DFT results

GGA-PBE predicts that the (111) surface of YPb3 in Pm-3m has a work function Φ of 3.74 eV.

r²SCAN predicts that the (110) surface of La3Tl5 in Cmcm has a work function Φ of 3.59 eV.

GGA-PBE gives the (110) face of fcc Th a work function Φ of 3.06 eV. In experiments on Th (Fm-3m), the work function is 3.38 eV (Richardson value, thermionic emission).

r2SCAN+rVV10 gives the (101) face of IrLa<sub>2</sub>Ru in I4/mmm, #139 a work function Φ of 2.97 eV.